Compound & Space group & Case & Method & Quadrupole coupling constant C$_Q$(²⁷Al) [MHz] & Atomic spin population (Voronoi partitioning) [electrons] \\
\hline
α-Al2O3 & R-3c & Ge on Al's site next to N on O's site, charge +1, spin 1/2, about C1 symmetry, nucleus: Al with 5 O at 1.82 to 2.01 Å and 1 N at 2.10 Å, 2.1 Å from the atom with the most spin & DD-PBE0 on HSE06 geometries & 3.55 & 0.014 \\